Computed values

| compound | space group | method | result |
|---|---|---|---|
| Ba2CaSn2 | C2/m | r²SCAN | average Bader volume of Ba 34.2 Å³; average Bader volume of Ca 17.5 Å³; average Bader volume of Sn 55.7 Å³ |
| intermetallic MoCoNi4 | C2/m, monoclinic | r²SCAN | ΔH_f 0.0 eV/atom |
| Zr6CoAs2 (zirconium cobalt arsenide) | P-62m, hexagonal | r²SCAN | CIE 1976 lightness 78; a* coordinate in CIELAB color space -2; b* 4; C*_ab 4 |
| CaLaPt2As2 (calcium lanthanum platinum arsenide) | P-3m1, trigonal | r²SCAN | worst-axis ρ_0λ 518 ×10⁻¹⁶ Ω m² |